First-principles data

Q: What does PBE+D3(BJ) give for an orthorhombic Ag₃Sb(100) slab (Pmmn) (4.8 Å thick)?
A: The density of states within about 0.2 eV of the Fermi energy is 0.202 states/eV per atom.

Q: What does PW91 give for the (110) surface of BaHg (Pm-3m) (8.7 Å film)?
A: The density of states within about 0.2 eV of the Fermi energy is 0.888 states/eV per atom.

Q: What does PW91 give for a monoclinic Ti₆GaAl₅(001) slab (C2/m) (5.9 Å thick)?
A: The density of states within about 0.2 eV of the Fermi energy is 1.248 states/eV per atom.

Task: estimate the WC result for a rock-salt HfC(110) slab (Fm3̄m) (6.6 Å thick).
Answer: density of states within about 0.2 eV of the Fermi energy 0.243 states/eV per atom

Task: estimate the r2SCAN result for a tetragonal ScHfCu₂(110) slab (P4/mmm) (11.3 Å thick).
Answer: density of states within about 0.2 eV of the Fermi energy 1.013 states/eV per atom

Task: estimate the PBEsol result for the (101) surface of SrCo2As2 (I4/mmm) (11.1 Å film).
Answer: density of states within about 0.2 eV of the Fermi energy 0.716 states/eV per atom and largest local magnetic moment (spin contribution) 0.000 μ_B

Task: estimate the r2SCAN result for an orthorhombic NiCu₂(100) slab (Immm) (6.2 Å thick) (remark: doubtful).
Answer: density of states within about 0.2 eV of the Fermi energy 0.600 states/eV per atom

Q: What does PBEsol give for a (111)-cut slab of LaH₂ (roughly 10 Å in thickness, outermost H sites occupied by I)?
A: The density of states within about 0.2 eV of the Fermi energy is 0.294 states/eV per atom.